Q: What does HSE06 give for Hg₂CdS₃ [Cc]?
A: The calculated band gap is 0.95 eV.

Q: What does HSE06 give for CaSiAs₂ [I-42d]?
A: The calculated Eg (direct) is 2.09 eV, the density is 3.74 g/cm3 and the E_hull (compound itself excluded from the hull) is 73 meV/atom.

Q: What does r²SCAN give for Sc₂WC₂ [P-3m1]?
A: The magnetic moment is 0.00 μ_B/atom.

Task: estimate the r²SCAN result for AgInSnS₄ [P4₁22].
Answer: shear modulus 24 GPa and Young's modulus of elasticity 65 GPa

Task: estimate the Boltzmann equation in r²SCAN result for CuNbO₃ [C2/m].
Answer: fractional contribution of intermode tunnelling to κph at room temperature from the phonon Boltzmann equation in r2SCAN 28.61 %, ratio of maximum to minimum directional lattice thermal conductivity at room temperature from the Boltzmann transport equation with the r2SCAN functional 2.20, r2SCAN phonon thermal conductivity κph in the direction of poorest heat conduction at room temperature 1.19 W m-1 K-1, mean relative phonon linewidth at room temperature (BTE, r2SCAN) 5.95 % and Tr(κL)/3 at room temperature from DFT (r2SCAN) and the Boltzmann transport equation 1.74 W m-1 K-1

Q: What does r²SCAN+rVV10 give for Ba₆NiAg₂ [P2₁/c]?
A: The density is 4.75 g/cm3, the E_hull (compound itself excluded from the hull) is 34 meV/atom, the atomization energy per atom is 2.81 eV atom⁻¹ and the density of states at the Fermi level is 0.74 per eV per atom.

Task: estimate the r²SCAN result for YZr₃N₄ [Pm-3m].
Answer: r2SCAN resistivity of a square wire of width 8 nm at room temperature, including any spin-orbit correction 24.9 μΩ cm, electron Drude lifetime τD at room temperature from r2SCAN, with spin–orbit correction if any 5.3 fs, Ziman resistivity ρe-ph at T = 77 K (r²SCAN plus SOC correction, if any) 1.59 μΩ cm, plasma frequency (r2SCAN, with any SOC correction) 7.42 eV, phonon-limited TCR at room temperature (r2SCAN, including any SOC correction) 0.423 % per K and ratio of worst-direction to best-direction resistivity in r2SCAN, after any SOC correction 1.00

Task: estimate the PBEsol result for Bi₄Sb₃Te [Pm].
Answer: electrical resistivity of a square nanowire 8 nm wide at room temperature 34.1 μΩ cm

Q: What does r²SCAN give for NpNiRu [Imma]?
A: The compression modulus is 150 GPa.

Q: What does r²SCAN+U+rVV10 with independent particles and r²SCAN+U+rVV10's gap give for Rb₃Mo₂Br₉ [P6₃/mmc]?
A: The νd is 15.4 and the ε∞ (IPA) is 3.85.

Q: What does r²SCAN give for Sc₃FeAl₃Ge₂ [P-62m]?
A: The shear modulus is 84 GPa and the Young's modulus of elasticity is 198 GPa.

Task: estimate the r²SCAN result for TiVC₂ [R-3m].
Answer: volume per atom 9.5 Å3/atom

Q: What does r²SCAN give for Mg₇Pt₂Au₂ [I4/mmm]?
A: The ωp,mid/ωp,max (principal values) is 1, the flat-surface absorptance averaged over the solar spectrum is 23 %, the visible light transmittance of a film 10 nm thick is 29 %, the −Re(ε)/Im(ε) at a wavelength of 633 nm is 1.10, the power reflection coefficient at 633 nm is 75 % and the polarised reflectance contrast ΔR at 633 nm is 8 points.

Q: What does r²SCAN+rVV10 give for PbS₂ [R-3m]?
A: The mean free path above which phonons carry half of the heat at room temperature (Boltzmann transport, r²SCAN) is 21.6 nm, the κL (avg., isotopically pure, 300 K, r2SCAN-BTE) is 3.79 W m-1 K-1, the four-phonon scattering fraction for heat-carrying modes at room temperature from the Boltzmann transport equation with r2SCAN is 6.0 % and the ΔκL/κL from natural to isotopically pure composition (r2SCAN+vdW, 300 K) is 0.2 %.

Task: estimate the r²SCAN result for NaMg₄Sn₂ [P4₂/mnm].
Answer: E_hull (compound itself excluded from the hull) 65 meV/atom and density of states at the Fermi level 0.24 per eV per atom

Q: What does r²SCANh give for Ba3HfNb4O15 [P4bm]?
A: The calculated Eg (direct) is 3.52 eV, the calculated band gap including spin-orbit coupling is 3.50 eV, the density is 6.18 g/cm3 and the E_hull (compound itself excluded from the hull) is 25 meV/atom.

Task: estimate the ensemble Monte Carlo (on r²SCAN's valleys corrected by HSE06, with an input set by hand) result for weberite-type Ca₂Sb₂O₇ (bands: hse06, direction: fastest, kelvin: 300, field: 100, length: 50, mass: 0.4) (remark: with an input chosen by hand).
Answer: maximum electron drift velocity 1.856 10⁷ cm/s, applied field needed to bring electrons to 90% of their highest drift velocity 630 kV/cm, drift velocity of electrons in an electric field of 100 kV/cm 0.56 10⁷ cm/s, mean electron energy ⟨E⟩ (F = 100 kV/cm) 0.046 eV, average electron transit velocity for the first 50 nm traveled in a 100 kV/cm field 0.54 10⁷ cm/s and electron drift mobility in the field direction from Monte Carlo simulation 68 cm²/(V s)

Q: What does r²SCAN give for Gd₅Te₇(1-10) surface [P-1]?
A: The surface energy is 0.45 J m⁻².

Q: What does a photodiode's simulation (drift-diffusion, with HSE06's gap and AMSET on r²SCAN's bands) give for Ag2GeO3 [P212121]?
A: The photodiode f_3dB is 1.89 GHz, the η × f_3dB is 1.89 GHz, the photocurrent density at saturation is 83.6 A/cm² and the quantum efficiency η at λ = 355 nm is 100 %.

Task: estimate the AMSET without the carriers' screening of phonons (r²SCAN's bands fitted to HSE06's, with spin-orbit coupling) result for MgCd₂Se₂S [Cmc2₁].
Answer: relative contribution of polar optical phonons to hole scattering in the pure crystal at 900 K 95 %, ratio of the maximum p-type power factor along the best axis to the worst-axis power factor at the same carrier concentration (AMSET, 900 K) 3.1, AMSET best-axis power factor S²σ at optimal hole doping at 900 K 9.7 μW/(cm K²), p-type conductivity at p = 10¹⁹ cm⁻³ and 900 K (AMSET) 4 S/cm and μp from AMSET at 900 K and 10¹⁹ holes/cm³ 2 cm²/(V s)

Task: estimate the r²SCAN result for the (111) surface of GaAl2N3 [Cm].
Answer: surface energy 2.23 J m⁻²

Q: What does r²SCAN give for W₃MnB₄ [Pmm2]?
A: The shear modulus is 207 GPa and the Young's modulus of elasticity is 511 GPa.

Q: What does r²SCAN give for AcNi₂Sn₂ [Fddd]?
A: The enthalpy of formation is -0.51 eV atom⁻¹.

Q: What does r²SCAN give for U3Co2Si7 [Cmmm]?
A: The volume per atom is 16.4 Å3/atom.